Calculated properties

| compound | case | theory | remark | ⁶⁷Zn quadrupole coupling C_Q (eQV_zz/h) [MHz] |
|---|---|---|---|---|
| amorphous InGaZnO4 | Zn atom (bonded to 4 O and 1 H; to 4 O without the defect; 1.77 Å from the defect) at interstitial H (charge -1; as H on metal; nearest metals Zn at 1.6 Å, Zn at 1.8 Å, In at 2.7 Å, In at 2.7 Å and Zn at 3.2 Å) | HSE06 on r2SCAN geometries | such values missed their lab check; a learned potential made the glass; usually not the lowest form at this charge; includes a lasting rearrangement of the glass | -13.5 |